DFT results

DFT (r2SCAN) predicts that NaLuSO [Fdd2] (remark: doubtful: the cell's symmetry or starting geometry may have kept it from a lower structure) has an enthalpy of mixing ΔH_mix from the I41/amd end members NaLuO2 and NaLuS2 of 204.5 meV/atom.